Computed values

* atomic Cl adsorbed on bare α-quartz SiO2(0001), closed by siloxane bridges, coverage 0.70 per nm²: r2SCAN+rVV10 (remark: not checked against measurements) adsorption energy, negative when adsorption is favourable -0.22 eV, adsorption energy referenced to half a gas-phase Cl2 molecule 1.09 eV
* CoCp(CO)2 adsorbed on amorphous Al2O3 with 7.2 F per nm², coverage 0.90 per nm², intact: rev-vdW-DF2//r2SCAN+rVV10 (remark: not checked against measurements; one small patch, and a learned potential made the glass; the surface is metastable, as it has a lower form; a bond of the surface opens) adsorption energy, negative when adsorption is favourable -1.15 eV